Computed values

Formula & Symmetry & System & Method & Remark & Result \\
\hline
hydroxylated α-quartz SiO₂(0001) with 9.7 geminal silanols per nm² & - & etch step (*O)2Si(OH)2 + FNO(g) → (*O)2SiF(OH) + OH(NO)(g) (FNO replacing OH), in-plane supercell area: 1.44 nm2 & transition-state theory on ωB97M-V//r2SCAN+rVV10 with a CCSD(T) cluster correction & r2SCAN+rVV10 missed its lab check on barriers; a lower path may exist & log10 of the rate of passing over the activation barrier in s⁻¹ per available site, gas reactant at 1 Torr, 25 °C -7.5; log10 of the rate of passing over the activation barrier in s⁻¹ per available site, gas reactant at 1 Torr, 250 °C -4.1; log10 of the rate of passing over the activation barrier in s⁻¹ per available site, gas reactant at 1 Torr, 600 °C -2.1; log10 of the surface reaction rate constant in s⁻¹ at 25 °C, from the adsorbed state -1.4; log10 of the surface reaction rate constant in s⁻¹ at 250 °C, from the adsorbed state 3.7; log10 of the surface reaction rate constant in s⁻¹ at 600 °C, from the adsorbed state 6.4 \\
a-InGaZnO₄ (cooling rate 270 K/ps) & - & Zn atom (neighbours O at 1.90, 2.00 and 2.04 Å; H at 1.66 Å; nearest metal Ga at 2.80 Å; 1.66 Å from the defect) at an O vacancy holding one H (charge -1; as H on metal; the missing O was bonded to 1 In and 3 Zn; nearest metals In at 1.6 Å, In at 1.8 Å, Zn at 2.0 Å, Zn at 3.6 Å and In at 3.9 Å) & LAK ΔSCF on r2SCAN geometries & not checked against measurements; a learned potential made the glass; metals trap two of the electrons, and in HSE06 such forms are almost never as stable as charge +1; includes a lasting rearrangement of the glass; without the cell's charged background, about 0.2 eV higher per unit of positive charge & Zn 2p XPS binding energy shift vs. the mean over Zn atoms in the defect-free film 0.39 eV \\
a free-standing (111) film of 5 cation layers cut from polar orthorhombic (Pca21) ZrO2 & - & polar axis c, with 6 H2O taken up on each face per 46 Å² cell & one-shot HSE06 on r2SCAN+rVV10 orbitals and geometries & not checked against measurements; some molecules are loosely bound and turn easily; sensitive to the arrangement of H; the k-mesh can miss a band edge & ionization energy (IE) of the surface toward which the polarization points 5.26 eV; ionization energy of the negative polar surface 8.00 eV; electron affinity E_vac − EC on the side with positive bound polarization charge 0.74 eV; electron affinity E_vac − EC on the side with negative bound polarization charge 3.49 eV; calculated bandgap (counting any surface states) 4.51 eV \\
clean Ir(111) & - & C atom (in C14H17Ru; bonded to 3 H and C; 3.3 Å above the adsorbate-free surface's top heavy atom) of reacted Ru(EtCp)2 (split into C14H17Ru (on Ir) and H (on Ir)), adsorbed at an areal density of 0.98/nm² & RPBE ΔSCF on r2SCAN+rVV10 geometries & not checked against measurements; other products may be lower & core-level C 1s binding-energy shift (relative to C bonded to 3 H and C in gaseous Ru(EtCp)2, after adding the adsorbate-free surface's work function) -0.55 eV \\
noncentrosymmetric orthorhombic Pca2₁ polymorph of HfO₂ & - & 0% biaxially strained (111) film, homogeneous polarization reversal by polar/spacer layer interchange & r2SCAN+rVV10 & this method missed its lab check; another path to the same state is lower; real films switch at far lower fields & Ec,int from the path's maximum slope, forward direction 17.1 MV/cm; theoretical intrinsic coercivity from the steepest slope of the polarization-reversal path, backward 17.0 MV/cm \\
[Cu(C₂H₇NO)₂(H₂O)₂]²⁺ dissolved in water & - & octahedral, doublet, ligand bound by 2 alcohol OH and 2 amine N, protonated at coordinated alcohol O ×2; ligand, in any protonation state: ethanolamine & ωB97M-V/SMD//B3LYP-D4 with no outer waters & - & Wiberg bond order of the Cu–N(amine) bond 0.26; Wiberg bond order from Cu to the ligand's alcohol OH 0.10; WBI(Cu–OH₂) 0.10 \\
isolated neutral Ga–Ir diatomic system & - & lowest-lying state found, measured from the free-atom dissociation limit & scalar-relativistic Hartree-Fock & not checked against measurements & interaction potential at an internuclear distance of 0.8 Å 475.3 eV; interaction potential at an internuclear distance of 0.9 Å 289.6 eV \\
a-Al₂O₃ (7.2 OH/nm²) & - & reaction [C5H7O2]* + Mo(NtBu)2(NMe2)2 → NMe2* + [C5H7O2]Mo(NtBu)2(NMe2) (Mo(NtBu)2(NMe2)2 = bis(tert-butylimido)bis(dimethylamido)molybdenum) at a full inhibitor layer of acetylacetone (enol) (bound by Hacac + OH* → C5H7O2* + H2O; 3.6 per nm²), 1.11 nm² periodic slab model & r2SCAN+rVV10 & not checked against measurements; a lower path may exist; from a constrained structure, not a true saddle; one patch of a glass that a learned potential made; the slab has a lower form & ΔE‡ relative to the separated reactants 5.34 eV \\
amorphous In-Zn oxide (In:Zn = 1:1) & - & In atom (bonded to 5 O and 1 H; to 5 O without the defect; 1.82 Å from the defect) at an O vacancy holding two H (charge 0; as two H on metals; the missing O was bonded to 4 In; nearest metals In at 2.1 Å, In at 2.2 Å, In at 2.2 Å, In at 2.3 Å and Zn at 3.5 Å) & r2SCAN & such values missed their lab check, which had only other elements; a learned potential made the glass & C_Q(¹¹⁵In) 225 MHz; electric-field-gradient (EFG) asymmetry η 0.35 \\
an isolated pair of neutral H and F atoms & - & lowest electronic state found, spin-unrestricted & scalar-relativistic r2SCAN & - & spin-squared expectation value ⟨S²⟩ at 0.05 Å 0.00; spin-squared expectation value ⟨S²⟩ at 0.07 Å 0.00; spin-squared expectation value ⟨S²⟩ at 0.1 Å 0.00; spin-squared expectation value ⟨S²⟩ at 0.125 Å 0.00; spin-squared expectation value ⟨S²⟩ at 0.15 Å 0.00; spin-squared expectation value ⟨S²⟩ at 0.2 Å 0.00 \\
amorphous Si3N4 with 4.3 NH2 and 4.3 NH per nm² & - & reaction N-H* + Ru(tmm)(CO)3 → N-Ru(CO)3(tmm·H)* (Ru(tmm)(CO)3 = tricarbonyl(trimethylenemethane)ruthenium), 1.16 nm² cell, gas at 10 Pa & transition-state theory on optB88-vdW//r2SCAN+rVV10 & r2SCAN+rVV10 missed its lab check on sticking probabilities; its edge-sharing tetrahedra may be unusually reactive; one patch of a glass that a learned potential made; the adsorbed and transition states count from slightly different forms of the surface; the product can fall back, so it assumes a further step that takes 1 s; the reference surface relaxed to a lower form; the saddle may be that of another motion; the slab has a lower form; with estimated vibrations & log10 of the site-normalized net reaction rate in s⁻¹ at 150 °C, with competing channels neglected -7.6; log10 of the site-normalized net reaction rate in s⁻¹ at 250 °C, with competing channels neglected -8.7; log10 of the site-normalized net reaction rate in s⁻¹ at 350 °C, with competing channels neglected -9.5; log10 of the site-normalized net reaction rate in s⁻¹ at 450 °C, with competing channels neglected -10.0 \\
wurtzite AlN alloyed with Ca and Ge at 12.5% and 12.5% of the cation sites, respectively & - & zero pressure, one Al₃₆Ca₆Ge₆N₄₈ SQS & HSE06 & the same calculation in r2SCAN+rVV10 missed its lab check & thickness-extensional coupling factor squared, k_t² 6.2 % \\
half-monolayer (2×1) phase of O in triply coordinated sites on Mo(110) & - & C atom (in C4H10AlO; bonded to 3 H and C; one of 2 alike) of reacted AlMe2(OiPr) (split into C4H10AlO (on Mo and O) and CH3 (on Mo)), adsorbed at an areal density of 0.89/nm² & r2SCAN+rVV10 & other products may be lower & C-H bond distance 1.09 Å; r(C-C) 1.51 Å; vertical offset Δz from the highest non-H atom of the pre-adsorption surface 2.9 Å \\
the gas-phase reaction VO(OMe)3 → VO(OMe)2 + OMe & - & - & a collision-limit estimate on ωB97M(2)//PBE0-D3(BJ) & not checked against measurements & log10 of the upper-bound first-order rate constant (s⁻¹) in the high-pressure limit at 200 °C -22.1; log10 of the upper-bound first-order rate constant (s⁻¹) in the high-pressure limit at 300 °C -14.8; log10 of the upper-bound first-order rate constant (s⁻¹) in the high-pressure limit at 400 °C -9.7 \\
4-formula-unit perovskite SrTiO₃ cell containing 2 Er in place of Ti and 1 vacant O site & - & lowest-energy ordering sampled, stress-free Pm structure, pseudocubic axes labeled so that a ≤ b ≤ c & r2SCAN+rVV10 & not checked against measurements & unit-cell dimension a 4.029 Å; length of lattice vector b 4.050 Å; lattice parameter c 4.182 Å; V_cell/Z 68.23 Å^3; average bond angle at the anions bridging octahedra 155.8 deg; maximum deviation of the cell angles from 90° 0.1 deg \\
silicon (100) surface, 2×1 dimer reconstruction, with one hydrogen atom on each dimer atom & - & reaction Si-H* + Si(nPr)(OMe)3 → Si-OMe* + SiH(nPr)(OMe)2 (Si(nPr)(OMe)3 = trimethoxy(propyl)silane), 1.18 nm² periodic slab model & ωB97M-V//r2SCAN+rVV10 & r2SCAN+rVV10 missed its lab check on barriers & surface reaction barrier starting from the adsorbed state 1.36 eV; ΔE‡ relative to the separated reactants 0.75 eV \\
intermediate formed when Ta(CH₃O)₅ undergoes gas-phase ligand exchange with AlH₃ to yield TaH(CH₃O)₄ and AlH₂(CH₃O) & - & singlet state, old and new bonds both present & r2SCAN-D4//ωB97X-D3(BJ) & not checked against measurements & enthalpy relative to the separated reactants at 298 K -172.9 kJ/mol \\
Ti at the (10-13)[1-210] symmetric tilt grain boundary in hcp Ru & - & substituting for Ru, 2.25 solute atoms per nm² & r2SCAN & - & closest Ti-Ru approach 2.70 Å; Ti solute Bader net charge 1.48 e; solute-induced expansion normal to the boundary (relative to the clean boundary) 0.03 Å \\
amorphous In-Ga-Zn-O (In:Ga:Zn = 2:1:2) & - & In atom (bonded to 5 O; 3.93 Å from the defect) at an O vacancy (charge +2; the missing O was bonded to 1 Ga and 3 Zn; nearest metals Ga at 1.8 Å, Zn at 2.0 Å, Zn at 2.2 Å, Zn at 2.7 Å and In at 3.6 Å) & HSE06 on r2SCAN geometries & such values missed their lab check, which had only other elements; a learned potential made the glass & C_Q(¹¹⁵In) 122 MHz \\
the gas-phase reaction WF6 + SiH4 → WHF5 + SiH3F & - & - & PBE0-D3(BJ) & not checked against measurements & ΔH^‡ at 298 K for one step, referenced to isolated reactants 106.4 kJ/mol; ΔS_act at 298 K, 1 bar (one step, reactants at infinite separation) -125 J/(mol K) \\
Au & Fm-3m & free-standing 0.47 nm diameter [111] nanowire, 7 atoms per repeat & RPBE on rescaled r2SCAN geometries & not checked against measurements & excess energy with respect to bulk at 0 K 0.826 eV per atom; excess energy normalized by the nominal surface area at 0 K 0.85 J m-2 \\
elementary step SiI₂N(CH₃)₂* + * → SiIN(CH₃)₂* + I* on TaSi₂(101̄2) with Si termination & - & - & harmonic transition-state theory on optB88-vdW//rev-vdW-DF2 & the same calculation in rev-vdW-DF2 missed its lab check on barriers & log10 of the forward rate constant in s⁻¹ at 200 °C 9.3; log10 of the forward rate constant in s⁻¹ at 300 °C 9.9; log10 of the forward rate constant in s⁻¹ at 400 °C 10.3 \\
freestanding (100)-oriented monoclinic Hf₀.₅Zr₀.₅O₂ (P21/c) thin film with a thickness of 6 cation layers & - & ordering: alternating Hf/Zr planes, surface substitution: O → 2 F, substitutions per face per cell: 2, cell area: 27 Å² & r2SCAN+rVV10 & not checked against measurements & average bond length of 2-fold coordinated surface F 2.14 Å; mean Bader charge of 2-coordinate fluorine at the surface -0.75 e; average bond length of 4-fold coordinated surface O 2.20 Å; mean Bader charge of 4-coordinate oxygen at the surface -1.34 e \\
amorphous In₂O₃ (a-In₂O₃) & - & In atom (bonded to 6 O; 3.33 Å from the defect) at interstitial H (charge +1; as a hydroxyl; nearest metals In at 2.4 Å, In at 2.4 Å, In at 2.8 Å, In at 2.9 Å and In at 3.3 Å) & r2SCAN & such values missed their lab check, which had only other elements; a learned potential made the glass & C_Q(¹¹⁵In) 183 MHz; electric-field-gradient (EFG) asymmetry η 0.19 \\